| formula | space group | system | functional | electronic DOS in a window of about ±0.2 eV centered on the Fermi energy [states/eV per atom] | mean Fermi speed [10⁵ m/s] |
|---|---|---|---|---|---|
| orthorhombic CaHg | Cmcm | on the lattice of CaZn | DFT (PBEsol) | 0.756 | 4.447 |